CsAuSe (space group Cmcm), neutral Cs vacancy, 24-atom cell, from the pure elements; PBE+D4 (remark: doubtful: it includes the strain energy of another functional's geometry); E_form 2.8 eV
ScIn2AlO6 (space group Cm), neutral In interstitial, 30-atom cell, from the pure elements; DFT-PBEsol (remark: doubtful: it includes the strain energy of another functional's geometry); E_form 2.7 eV
barium tetrafluorostannate, neutral Ba vacancy defect (VBa) in a sheet, 24-atom cell, from the pure elements; MACE-MPA-0 (machine-learned potential); E_form 9.0 eV
TaAs2 (space group C2/m), neutral As vacancy (5-fold site), under -0.8% of biaxial strain in the (010) plane, 36-atom cell, As-rich; WC (remark: doubtful: it includes the strain energy of another functional's geometry); E_form 3.1 eV
orthorhombic Nb3WSi8 (space group Immm), neutral Nb vacancy defect (VNb) (site 2 of 2), 36-atom cell, from the pure elements; DFT-r2SCAN; E_form 5.2 eV
ScGaAl2O6 (space group R3), neutral H interstitial, 40-atom cell, from the pure elements; DFT-PBEsol; E_form 2.8 eV
rhombohedral ordered Zr0.5Ti0.5C (space group R-3m), neutral O at an interstitial site (O(i)), 28-atom cell, from the pure elements; DFT-PBE; E_form 1.1 eV
hexagonal Hf2Zr2CN3 (space group P-6m2), neutral N vacancy defect (VN) (next to 6 Hf), 32-atom cell, from the pure elements; RPBE (remark: doubtful: it includes the strain energy of another functional's geometry); E_form 3.7 eV
monoclinic Ga4Al4P3As5 (space group Pm), neutral Al antisite on the As site (AlAs) (site 1 of 5), 32-atom cell, from the pure elements; DFT (LDA) (remark: doubtful: it includes the strain energy of another functional's geometry); E_form 3.1 eV
trigonal SnGe2SeTe2 (space group P3m1), neutral Sn vacancy defect (VSn), 24-atom cell, from the pure elements; MACE-MPA-0 (machine-learned potential); E_form 0.5 eV
orthorhombic TiTaSi4 (space group F222), neutral Ta antisite on the Ti site (TaTi), 36-atom cell, from the pure elements; SevenNet-l3i5 (machine-learned potential); E_form 0.3 eV
moissanite-6H (silicon carbide), neutral interstitial Si (Si(i)), 48-atom cell, C-rich; revPBE+D3(BJ) (remark: doubtful: it includes the strain energy of another functional's geometry); E_form 9.2 eV